Computed values

Compound; Method; Nearest-neighbour Mo–Mo spacing (minimum) [Å]
the Σ43 (761)[-111] symmetric tilt grain boundary in bcc Mo; r²SCAN; 2.44